First-principles data

Crystal & System & Functional & Remark & Result \\
\hline
aqueous oxidation of the Ge-Ge bond of GeH2-Ge on an edge of a ten-atom cage cut from germanium and capped with H, as on a (100) face (a cluster model of germanium) by H2O2 & 3 further explicit waters, etchant at 1 mol/L, one-step oxidation & LC-ωPBE-D3(BJ)/SMD//B3LYP-D4 & this method missed its lab check & G$_{rel}$ of the reactant complex (RC) at 25 °C, with the infinitely separated reactants set to zero 21.2 kJ mol⁻¹; ΔG$_{TS}$ relative to separated reactants, 2 Ge-O bond formations, Ge-Ge scission, O-O scission and H transfer, 25 °C 203.7 kJ mol⁻¹; ΔG of the product complex vs. separated reactants (25 °C) -313.4 kJ mol⁻¹ \\
aqueous-phase scission of the titanium–oxygen bond in Ti(OH)F$_2$-OTi(OH)$_3$ (a molecular model for TiO$_2$) by the HF$_2$⁻ ion & 3 further explicit waters, etchant at 1 mol/L, a path on which the metal first binds the new group & ωB97M-V/SMD//B3LYP-D4 & this method missed its lab check; includes the metal's uptake of water; the metal may hold too few waters; forms with a further bridge, which can be much lower, were left out & G$_{rel}$ of the reactant complex (RC) at 25 °C, with the infinitely separated reactants set to zero -35.4 kJ mol⁻¹; Gibbs free energy difference ΔG at 25 °C of transition state 1 (Ti-F formation accompanied by H transfer) with respect to the sum of the isolated reactants -9.9 kJ mol⁻¹; ΔG for forming the first intermediate, with the bond unbroken and a new non-water ligand on the metal, from the separate reactants at 25 °C -65.0 kJ mol⁻¹; relative free energy of TS2 at 25 °C (Ti-F bond formation, separated reactants taken as zero) -32.1 kJ mol⁻¹; ΔG of the second intermediate vs. separated reactants (bond intact, new ligand other than H2O on the metal, 25 °C) -93.8 kJ mol⁻¹; relative free energy of TS3 (2 H transfers, 25 °C, isolated reactants = 0) -28.5 kJ mol⁻¹ \\
hydrolytic cleavage of the titanium–oxygen bond of the TiO$_2$ model compound Ti(OH)$_3$-OTi(OH)$_3$ by H2O in an aqueous medium & 1 further explicit water, in pure water, hydrolysis & ωB97M-V/SMD//B3LYP-D4 & this method missed its lab check; includes the metal's uptake of water; the metal may hold too few waters; forms with a further bridge, which can be much lower, were left out & G$_{rel}$ of the reactant complex (RC) at 25 °C, with the infinitely separated reactants set to zero 11.0 kJ mol⁻¹; ΔG$_{TS}$ relative to the free reactants for Ti–O bond scission at 25 °C 43.7 kJ mol⁻¹; ΔG of the product complex vs. separated reactants (25 °C) 38.0 kJ mol⁻¹ \\
rupture of the Si–N linkage upon HF$_2$⁻ attack on Si(OH)$_3$–NH$_2$ (a molecular model of silicon nitride) in aqueous media & 1 further explicit water, etchant at 1 mol/L, associative path & r2SCAN-D4/SMD//B3LYP-D4 & this method missed its lab check; with so few waters the separated reactants lie too high, so the etchant seems too reactive & G$_{rel}$ of the reactant complex (RC) at 25 °C, with the infinitely separated reactants set to zero -0.3 kJ mol⁻¹; Gibbs free energy difference ΔG at 25 °C of transition state 1 (Si-F formation accompanied by H transfer) with respect to the sum of the isolated reactants 44.3 kJ mol⁻¹; Gibbs energy change from the separated reactants to the first intermediate (adduct) at 25 °C 18.0 kJ mol⁻¹; TS2 free energy vs. free reactants (2 H transfers, 25 °C) 26.4 kJ mol⁻¹; ΔG of the second intermediate vs. separated reactants (adduct, 25 °C) -24.9 kJ mol⁻¹; relative Gibbs energy of TS3 (Si-N scission, 25 °C, separated reactants = 0) -14.7 kJ mol⁻¹ \\
the aqueous oxidation of the Si-H bond of Si(OH)3-H by H2O2 with HCl & 3 further explicit waters, etchant at 1 mol/L, its parts already together, multistep oxidation & ωB97M-V/SMD//B3LYP-D4 & this method missed its lab check & G$_{rel}$ of the reactant complex (RC) at 25 °C, with the infinitely separated reactants set to zero 16.9 kJ mol⁻¹; G(TS1) − ΣG(isolated reactants) at 25 °C (Si–O bond formation and 2 H transfers) 62.7 kJ mol⁻¹; Gibbs free energy of the intermediate (adduct) relative to the separated reactants at 25 °C 47.9 kJ mol⁻¹; relative free energy of the second TS (reference: separated reactants), H–O bond forming as the Si–H and O–O bonds break, with 2 H transfers, 25 °C 111.8 kJ mol⁻¹; ΔG of the product complex vs. separated reactants (25 °C) -445.0 kJ mol⁻¹ \\
ClO⁻-mediated Ge–H bond oxidation of the SiGe model cluster Ge(SiH$_3$)$_3$–H in aqueous solution & 3 further explicit waters, etchant at 1 mol/L, one-step oxidation & PBE0-D3(BJ)/SMD//B3LYP-D4 & this method missed its lab check & G$_{rel}$ of the reactant complex (RC) at 25 °C, with the infinitely separated reactants set to zero 42.3 kJ mol⁻¹; Gibbs energy of the transition state relative to the separated reactants (Ge-O forms, H-O forms, Ge-H breaks and O-Cl breaks, 25 °C) 87.7 kJ/mol; ΔG of the product complex vs. separated reactants (25 °C) -297.9 kJ mol⁻¹ \\
aqueous Si-O scission with F⁻ as the etching species (Si(OSiH$_3$)F$_2$-OSiH$_3$ cluster for SiO$_2$) & no further explicit waters, etchant at 1 mol/L, associative path & DLPNO-CCSD(T)/CBS//B3LYP-D4 plus ωB97M-V/SMD solvation & this method missed its lab check; with so few waters the separated reactants lie too high, so the etchant seems too reactive & G$_{rel}$ of the reactant complex (RC) at 25 °C, with the infinitely separated reactants set to zero 16.5 kJ mol⁻¹; ΔG$_{TS1}$ relative to the sum of the isolated reactants (Si–F bond making, T = 25 °C) 26.8 kJ mol⁻¹; Gibbs free energy of the intermediate (adduct) relative to the separated reactants at 25 °C -89.5 kJ mol⁻¹; ΔG of the product complex vs. separated reactants (25 °C) 26.1 kJ mol⁻¹ \\
Si-H bond cleavage of cluster SiH(GeH$_3$)$_2$-H (SiGe model) by F⁻(aq) with NH$_4$⁺(aq) & 3 further explicit waters, etchant at 1 mol/L, its parts already together, associative path & ωB97M-V/C-PCM//B3LYP-D4 & this method missed its lab check & G$_{rel}$ of the reactant complex (RC) at 25 °C, with the infinitely separated reactants set to zero 44.5 kJ mol⁻¹; ΔG$_{TS1}$ relative to the sum of the isolated reactants (Si–F bond making, T = 25 °C) 67.2 kJ mol⁻¹; Gibbs free energy of the intermediate (adduct) relative to the separated reactants at 25 °C 48.3 kJ mol⁻¹; ΔG(TS2, Si–H cleavage + H transfer) vs. separated reactants at 25 °C 99.3 kJ mol⁻¹; ΔG of the product complex vs. separated reactants (25 °C) -13.1 kJ mol⁻¹ \\
aqueous cleavage of the Si-O bond of SiF-O at a corner of the cube Si8O12, whose other corners bear H (a cluster model of SiO2) by F⁻ & 3 further explicit waters, etchant at 1 mol/L, associative path & ωB97M-V/SMD//B3LYP-D4 & this method missed its lab check & G$_{rel}$ of the reactant complex (RC) at 25 °C, with the infinitely separated reactants set to zero 36.8 kJ mol⁻¹; ΔG$_{TS1}$ relative to the sum of the isolated reactants (Si–F bond making, T = 25 °C) 39.2 kJ mol⁻¹; Gibbs free energy of the intermediate (adduct) relative to the separated reactants at 25 °C 17.1 kJ mol⁻¹; Gibbs energy of the Si–O cleavage transition state (TS2) at 25 °C measured from the reactants at infinite separation 66.0 kJ mol⁻¹; ΔG of the product complex vs. separated reactants (25 °C) 2.9 kJ mol⁻¹ \\
Hf–N bond cleavage in HfF$_3$-NHHf(OH)$_3$ (a cluster model of an oxidized hafnium nitride surface) by HF$_2$⁻ in aqueous solution & 3 further explicit waters, etchant at 1 mol/L, a path on which the metal first binds the new group & ωB97M-V/SMD//B3LYP-D4 & this method missed its lab check; includes the metal's uptake of water; the metal may hold too few waters; forms with a further bridge, which can be much lower, were left out & G$_{rel}$ of the reactant complex (RC) at 25 °C, with the infinitely separated reactants set to zero -171.8 kJ mol⁻¹; ΔG$_{TS1}$ relative to the sum of the isolated reactants (Hf–F bond making, T = 25 °C) -143.7 kJ mol⁻¹; ΔG for forming the first intermediate, with the bond unbroken and a new non-water ligand on the metal, from the separate reactants at 25 °C -237.3 kJ mol⁻¹; Gibbs free energy of TS2 (Hf–F bond formation with H transfer) relative to the separated reactants at 25 °C -214.4 kJ mol⁻¹; ΔG of the second intermediate vs. separated reactants (bond intact, new ligand other than H2O on the metal, 25 °C) -278.4 kJ mol⁻¹; relative Gibbs energy of TS3 (Hf-N scission, 25 °C, separated reactants = 0) -212.1 kJ mol⁻¹ \\
aqueous oxidation of the Si-H bond of SiH-H on an edge of a ten-atom cage cut from silicon and capped with H, as on a (100) face (a cluster model of silicon) by ClO⁻ & 3 further explicit waters, etchant at 1 mol/L, multistep oxidation & ωB97M-V/SMD//B3LYP-D4 & this method missed its lab check & G$_{rel}$ of the reactant complex (RC) at 25 °C, with the infinitely separated reactants set to zero 35.2 kJ mol⁻¹; Gibbs free energy of the intermediate (adduct) relative to the separated reactants at 25 °C 46.1 kJ mol⁻¹; G(TS2) − G(separated reactants), H–O forming, Si–H breaking, O–Cl breaking, 25 °C 94.5 kJ mol⁻¹; ΔG of the product complex vs. separated reactants (25 °C) -364.8 kJ mol⁻¹ \\
the aqueous cleavage of the Si-Si bond of Si(SiH3)(OH)2-SiH3 (a cluster model of silicon) by water & 6 further explicit waters, in pure water, associative path & PBE0-D3(BJ)/SMD//B3LYP-D4 & this method missed its lab check & G$_{rel}$ of the reactant complex (RC) at 25 °C, with the infinitely separated reactants set to zero 1.3 kJ mol⁻¹; Gibbs energy change from the separated reactants to the first intermediate (adduct) at 25 °C 68.9 kJ mol⁻¹; ΔG(TS2, Si–Si cleavage) vs. separated reactants at 25 °C 75.6 kJ mol⁻¹; relative Gibbs energy ΔG of INT2 (bond cleaved, incoming group bound to the central atom, 25 °C, separated reactants as zero) 54.8 kJ mol⁻¹; free energy of the H-transfer transition state TS3 relative to the isolated reactants at 25 °C 55.7 kJ mol⁻¹; ΔG of the product complex vs. separated reactants (25 °C) -83.4 kJ mol⁻¹ \\
Si-Si cleavage step of a-Si etching by aqueous OH⁻ (modeled at SiH$_2$-SiH$_2$ in the ring cluster SiH$_2$(SiH$_2$)$_4$) & 3 further explicit waters, etchant at 1 mol/L, associative path & DLPNO-CCSD(T)/CBS//B3LYP-D4 plus ωB97M-V/SMD solvation & this method missed its lab check & G$_{rel}$ of the reactant complex (RC) at 25 °C, with the infinitely separated reactants set to zero 36.6 kJ mol⁻¹; ΔG$_{TS1}$ relative to the sum of the isolated reactants (Si–O bond making, T = 25 °C) 51.0 kJ mol⁻¹; Gibbs energy change from the separated reactants to the first intermediate (adduct) at 25 °C 31.6 kJ mol⁻¹; ΔG(TS2, Si–Si cleavage) vs. separated reactants at 25 °C 57.8 kJ mol⁻¹; relative Gibbs energy ΔG of INT2 (bond cleaved, incoming group bound to the central atom, 25 °C, separated reactants as zero) 20.8 kJ mol⁻¹; free energy of the H-transfer transition state TS3 relative to the isolated reactants at 25 °C 29.3 kJ mol⁻¹ \\
aqueous cleavage of the Si-C bond of SiF3-CH2SiH3 (a cluster model of SiC or SiCO) by F⁻ with NH4⁺ & 3 further explicit waters, etchant at 1 mol/L, its parts already together, associative path & ωB97M-V/C-PCM//B3LYP-D4 & this method missed its lab check & G$_{rel}$ of the reactant complex (RC) at 25 °C, with the infinitely separated reactants set to zero 51.0 kJ mol⁻¹; Gibbs energy of the first transition state relative to the separated reactants (Si-F forms and Si-O forms, 25 °C) 81.8 kJ/mol; Gibbs free energy of the intermediate (adduct) relative to the separated reactants at 25 °C 10.7 kJ mol⁻¹; Gibbs energy at 25 °C of the second transition state, where the Si–C bond is cleaved and hydrogen is transferred, referenced to infinitely separated reactants 115.4 kJ mol⁻¹; ΔG of the product complex vs. separated reactants (25 °C) -103.7 kJ mol⁻¹ \\
Sn-O bond breaking by H$_3$PO$_4$(aq) in SnO$_2$ modeled as a Sn(OH)$_3$-OSn(OH)$_3$ cluster & 1 further explicit water, etchant at 1 mol/L, a path on which the metal first binds the new group & PBE0-D3(BJ)/SMD//B3LYP-D4 & this method missed its lab check; includes the metal's uptake of water; the metal may hold too few waters; forms with a further bridge, which can be much lower, were left out & G$_{rel}$ of the reactant complex (RC) at 25 °C, with the infinitely separated reactants set to zero -27.0 kJ mol⁻¹; ΔG for forming the first intermediate, with the bond unbroken and a new non-water ligand on the metal, from the separate reactants at 25 °C -69.2 kJ mol⁻¹; ΔG‡(TS2, H transfer) measured from the separated reactants at 25 °C -52.1 kJ mol⁻¹; ΔG of the second intermediate vs. separated reactants (bond intact, new ligand other than H2O on the metal, 25 °C) -63.7 kJ mol⁻¹; ΔG of the product complex vs. separated reactants (25 °C) -31.5 kJ mol⁻¹ \\
NH$_3$-promoted Si–O hydrolysis in water of Si(CH$_3$)$_2$(OH)-OSi(OH)$_3$ (a cluster model of low-k organosilicate glass) & 3 further explicit waters, etchant at 1 mol/L, associative path & LC-ωPBE-D3(BJ)/SMD//B3LYP-D4 & this method missed its lab check & G$_{rel}$ of the reactant complex (RC) at 25 °C, with the infinitely separated reactants set to zero 7.9 kJ mol⁻¹; Gibbs free energy of the intermediate (adduct) relative to the separated reactants at 25 °C 71.7 kJ mol⁻¹; Gibbs energy of the Si–O cleavage transition state (TS2) at 25 °C measured from the reactants at infinite separation 90.8 kJ mol⁻¹; ΔG of the product complex vs. separated reactants (25 °C) 29.3 kJ mol⁻¹ \\
aqueous-phase rupture of the Si–O linkage in Si(OSiH$_3$)$_3$-OSiH$_3$, a cluster mimicking SiO$_2$, by HF$_2$⁻ in the presence of NH$_4$⁺ & 3 further explicit waters, etchant at 1 mol/L, its parts already together, associative path & r2SCAN-D4/SMD//B3LYP-D4 & this method missed its lab check & G$_{rel}$ of the reactant complex (RC) at 25 °C, with the infinitely separated reactants set to zero 32.4 kJ mol⁻¹; ΔG$_{TS1}$ relative to the sum of the isolated reactants (Si–F bond making, T = 25 °C) 51.4 kJ mol⁻¹; Gibbs free energy of the intermediate (adduct) relative to the separated reactants at 25 °C 35.2 kJ mol⁻¹; Gibbs free energy of TS2 (Si–O bond cleavage with 2 H transfers) relative to the separated reactants at 25 °C 52.5 kJ mol⁻¹; ΔG of the product complex vs. separated reactants (25 °C) 15.9 kJ mol⁻¹ \\
aqueous-phase scission of the zirconium–oxygen bond in Zr(OH)$_3$-OZr(OH)$_3$ (a molecular model for ZrO$_2$) by the OH⁻ ion & 4 further explicit waters, etchant at 1 mol/L, hydrolysis & ωB97M-V/C-PCM//B3LYP-D4 & this method missed its lab check; includes the metal's uptake of water; the metal may hold too few waters; forms with a further bridge, which can be much lower, were left out & G$_{rel}$ of the reactant complex (RC) at 25 °C, with the infinitely separated reactants set to zero -173.9 kJ mol⁻¹; ΔG$_{TS}$ relative to the free reactants for Zr–O bond scission at 25 °C -130.1 kJ mol⁻¹; ΔG of the product complex vs. separated reactants (25 °C) -160.3 kJ mol⁻¹ \\
the aqueous cleavage of the Si-Si bond of SiH(OH)-Si on an edge of a ten-atom cage cut from silicon and capped with H, as on a (100) face (a cluster model of silicon) by F⁻ with NH4⁺ & 3 further explicit waters, etchant at 1 mol/L, its parts already together, associative path & r2SCAN-D4/SMD//B3LYP-D4 & this method missed its lab check & G$_{rel}$ of the reactant complex (RC) at 25 °C, with the infinitely separated reactants set to zero 10.5 kJ mol⁻¹; ΔG$_{TS1}$ relative to the sum of the isolated reactants (Si–F bond making, T = 25 °C) 43.4 kJ mol⁻¹; Gibbs energy change from the separated reactants to the first intermediate (adduct) at 25 °C 29.2 kJ mol⁻¹; ΔG(TS2, Si–Si cleavage) vs. separated reactants at 25 °C 49.0 kJ mol⁻¹; relative Gibbs energy ΔG of INT2 (bond cleaved, incoming group bound to the central atom, 25 °C, separated reactants as zero) 33.2 kJ mol⁻¹; free energy of the H-transfer transition state TS3 relative to the isolated reactants at 25 °C 29.1 kJ mol⁻¹ \\
combined attack of H$_3$PO$_4$(aq) and H$_3$O⁺(aq) that cleaves the Si–N bond in silicon nitride modeled as the cluster Si(NHSiH$_3$)(OH)$_2$-NHSiH$_3$ & 3 further explicit waters, etchant at 1 mol/L, its parts already together, associative path & r2SCAN-D4/SMD//B3LYP-D4 & this method missed its lab check & G$_{rel}$ of the reactant complex (RC) at 25 °C, with the infinitely separated reactants set to zero 20.3 kJ mol⁻¹; ΔG$_{TS1}$ relative to the sum of the isolated reactants (Si–O bond making, T = 25 °C) 28.8 kJ mol⁻¹; Gibbs energy change from the separated reactants to the first intermediate (adduct) at 25 °C -2.5 kJ mol⁻¹; ΔG of the second intermediate vs. separated reactants (adduct, 25 °C) 1.9 kJ mol⁻¹; Gibbs energy of the Si–N cleavage transition state (TS2) at 25 °C measured from the reactants at infinite separation 10.5 kJ mol⁻¹; ΔG of the product complex vs. separated reactants (25 °C) -46.4 kJ mol⁻¹ \\
aqueous oxidation of the Ge-Si bond of Ge(OH)-Si at a corner of a ten-atom cage cut from silicon and capped with H, as on a (111) face, with Si elsewhere (a cluster model of SiGe) by HO2⁻ & 3 further explicit waters, etchant at 1 mol/L, multistep oxidation & r2SCAN-D4/SMD//B3LYP-D4 & this method missed its lab check & G$_{rel}$ of the reactant complex (RC) at 25 °C, with the infinitely separated reactants set to zero -1.6 kJ mol⁻¹; ΔG$_{TS1}$ relative to the sum of the isolated reactants (Si–O bond making, T = 25 °C) 23.5 kJ mol⁻¹; G$_{rel}$ (intermediate, scissile bond intact, 25 °C, zero at separated reactants) -7.5 kJ mol⁻¹; Gibbs energy of the second transition state relative to the separated reactants (Ge-O forms, Ge-Si breaks and O-O breaks, 25 °C) -0.6 kJ/mol; ΔG of the product complex vs. separated reactants (25 °C) -413.9 kJ mol⁻¹ \\
reaction in which H$_2$O$_2$ in water oxidizes the silicon–germanium bond of the SiGe model cluster Si(GeH$_3$)(OH)$_2$-GeH$_3$ & 2 further explicit waters, etchant at 1 mol/L, multistep oxidation & ωB97M-V/SMD//B3LYP-D4 & this method missed its lab check & G$_{rel}$ of the reactant complex (RC) at 25 °C, with the infinitely separated reactants set to zero 17.3 kJ mol⁻¹; G(TS1) − ΣG(isolated reactants) at 25 °C (Si–O bond formation and 2 H transfers) 101.0 kJ mol⁻¹; Gibbs free energy of the intermediate (adduct) relative to the separated reactants at 25 °C 71.4 kJ mol⁻¹; ΔG(TS2) vs. separated reactants (Ge–O forming, Si–Ge and O–O breaking, H transfer, 25 °C) 86.8 kJ mol⁻¹; ΔG of the product complex vs. separated reactants (25 °C) -458.8 kJ mol⁻¹ \\
Cd-Se bond breaking by HF(aq) in CdSe modeled as a Cd(OH)(H$_2$O)$_2$-SeH cluster & 3 further explicit waters, etchant at 1 mol/L, a path on which the metal first binds the new group & r2SCAN-D4/SMD//B3LYP-D4 & this method missed its lab check; includes the metal's uptake of water; the metal may hold too few waters & G$_{rel}$ of the reactant complex (RC) at 25 °C, with the infinitely separated reactants set to zero -47.2 kJ mol⁻¹; ΔG$_{TS1}$ relative to the sum of the isolated reactants (Cd–F bond making, T = 25 °C) -36.3 kJ mol⁻¹; Gibbs free energy of the intermediate (bond intact, new non-water ligand on the metal) relative to the separated reactants at 25 °C -47.1 kJ mol⁻¹; ΔG of TS2 relative to the separated reactants (Cd–O formation and Cd–Se cleavage, 25 °C) 15.2 kJ mol⁻¹; ΔG of the product complex vs. separated reactants (25 °C) 3.1 kJ mol⁻¹ \\
hydrolytic cleavage of the molybdenum–oxygen bond of the MoO$_3$ model compound MoO$_2$(OH)-OMoO$_2$OH by H2O in an aqueous medium & 3 further explicit waters, in pure water, hydrolysis & ωB97M-V/C-PCM//B3LYP-D4 & this method missed its lab check; includes the metal's uptake of water; the metal may hold too few waters; forms with a further bridge, which can be much lower, were left out & G$_{rel}$ of the reactant complex (RC) at 25 °C, with the infinitely separated reactants set to zero -28.4 kJ mol⁻¹; ΔG of the product complex vs. separated reactants (25 °C) 8.0 kJ mol⁻¹ \\